First-principles data

At the r²SCAN and r²SCAN+rVV10 level, CdSb<sub>2</sub> (Pna2<sub>1</sub>) shows a static permittivity of 13.
At the r2SCAN level, Er<sub>3</sub>CuSnS<sub>7</sub> (P6<sub>3</sub>) shows a static permittivity of 16.
According to r2SCAN, BaY<sub>2</sub>MgO<sub>5</sub> (Immm) has a static permittivity of 23.
At the r2SCAN level, CsCl-type CaO shows a static permittivity of 52. In the lab, CaO (Fm-3m) shows a static permittivity of 11.8 (283 K, at 2 MHz).
At the r²SCAN+U and PBEsol+U level, CoSnO<sub>3</sub> (R3c) shows a static permittivity of 13.
At the r2SCAN level, Ba<sub>2</sub>Cu<sub>2</sub>SeSF<sub>2</sub> (P4mm) shows a static permittivity of 13.
According to r²SCAN and HSE06, La<sub>2</sub>MnO<sub>2</sub>Se<sub>2</sub> (Cmc2<sub>1</sub>) has a static permittivity of 21.
According to r²SCAN and r²SCAN+rVV10, LaAgTeS (R-3m) has a static permittivity of 15.